DFT results

CGeSi2(11-20) surface (P3m1, No. 156), 6.8 Å film / PBE / electron affinity: 4.33 eV
Sc2CuAg (Fm-3m) / PET-OMat-S (machine-learned potential) / cell volume per atom: 18.8 Å³/atom
Bi3SbSeTe5 (Pm, No. 6), sheet, 1 layer / r²SCAN+D4 (remark: doubtful) / electron affinity: 4.26 eV
AlB3N2P2(0 1 0) surface (Cm, No. 8), 4.6 Å film / r2SCAN / average nearest-neighbor distance: 1.652 angstrom / z_max − z_min of the slab's atomic positions: 3.633 angstrom / minimum atomic pair distance r_min: 1.426 angstrom
O5TiW (Pmn21, No. 31) / r2SCAN / enthalpy of formation: -2.65 eV/atom
Pb2SSe(1 0 0) surface (P4/nmm, No. 129), 6.4 Å film / r2SCAN / surface energy γ: 0.48 J/m2
CuTi(11-20) surface (P-6m2, No. 187), 4.0 Å film / PBEsol / density of states within about 0.2 eV of the Fermi energy: 1.265 states/eV per atom
C15 HfW2 (Fd-3m), neutral Hf-on-W antisite, 24-atom cell, Hf-rich / r2SCAN (remark: doubtful: it includes the strain energy of another functional's geometry) / formation energy: 0.73 eV
AlAs4GaIn2 (R3m, No. 160), neutral Ga-on-As antisite (Ga_{As}) (next to 1 Al and 3 In), 32-atom cell, from the pure elements / r2SCAN (remark: doubtful) / formation energy: 2.13 eV
GeO4Sn (Pmn21, No. 31) / r2SCAN / calculated band gap: 1.27 eV
MgO2Zn (P3m1, No. 156), Mn substituting for Zn (Mn_{Zn}) (site 3 of 3), 16.7% Mn / r2SCAN / total magnetization of the cell: 4.969 μ_B / max. atomic spin moment ms: 3.948 μ_B
r-BN (R3m), sheet, 4 layers / r2SCAN (remark: doubtful) / valence band maximum below the vacuum level: 6.09 eV
PdSeO3 (palladium(II) selenite), neutral vacant Se site (Va_{Se}) in a sheet, 20-atom cell / HSE06 / calculated HOMO-LUMO gap: 2.205 eV / total magnetization of the cell: 2 μ_B / max. atomic spin moment ms: 0.594 μ_B
MgTe (magnesium telluride) (P63mc, No. 186), (10-10) surface, 11.8 Å film / PBE+D3 / electron affinity: 3.84 eV
Ti2SiGe3 (P2/c), (001) surface, 4.3 Å film / PET-MAD-S 1.6 (machine-learned potential) / surface energy γ: 1.54 J/m2
C2NbTa (P4/mmm, No. 123) / PBEsol (remark: without LO-TO splitting) / highest optical phonon frequency at Γ: 625 1/cm
C2WZr (P-6m2, No. 187) / r2SCAN / B0: 302 GPa
SnGe15 (P3m1), As substituting for Ge (site 5 of 15), 1 in 45 / r2SCAN / substitution energy: 0.53 eV
trigonal Se (P3121), neutral Se vacancy, 27-atom cell, from the pure elements / PBE / formation energy: 1.14 eV
Ti2GeSi3 (C222) / r2SCAN / density of states within about 0.4 eV of the Fermi energy: 0.327 states/eV per atom
TiTaNbC3 (P-3m1) / PBEsol / density of states within about 0.4 eV of the Fermi energy: 0.315 states/eV per atom
WTaS4 (P-6m2), P substituting for S (next to 3 Ta), 1 in 16 / rev-vdW-DF2 / density of states within about 0.4 eV of the Fermi energy: 0.351 states/eV per atom
PdSi (palladium monosilicide) (P213, No. 198) / r2SCAN / cell parameter a: 4.844 angstrom
CdMgTe2 (R3m, No. 160) / PBE / cell parameter a: 4.646 angstrom / length of lattice vector c: 22.69 angstrom / mass density: 4.604 g/cm3 / average nearest-neighbor distance: 2.831 angstrom / minimum atomic pair distance r_min: 2.820 angstrom
Al3AsP3Sb2Tl3 (P31m, No. 157) / PET-OMat-S+D3(BJ) (machine-learned potential) / B0: 54 GPa
Br5INa2Re, sheet / HSE06 / valence band maximum below the vacuum level: 7.34 eV
CdO2Zn(0 1 0) surface (Pmn21, No. 31), 12.2 Å film / PBE (remark: doubtful: it includes the strain energy of another functional's geometry) / surface energy γ: 1.93 J/m2
SiC (carborundum) (I-4m2, No. 119), under +1% of biaxial strain in the (001) plane / HSE06+D3(BJ) / calculated largest gap near EF: 2.060 eV / calculated HOMO-LUMO gap: 2.060 eV [expt.: unstrained SiC (4H, P63mc): band gap = 3.27 eV (298 K)]
Al2MnNi(1 1 0) surface (P4/mmm, No. 123), 7.8 Å film / LDA / work function Φ: 4.87 eV
GaAl2N3 (P3m1), (11-20) surface, 4.7 Å film / PBEsol / electron affinity: 3.88 eV
Hf2TiSnS8 (Cm), sheet, 2 layers / PBE+D3(BJ) / energy of cleavage: 0.41 J/m2
AlInN6Sc4(0 1 0) surface (C2/m, No. 12), 9.4 Å film / LDA / electron affinity: 2.92 eV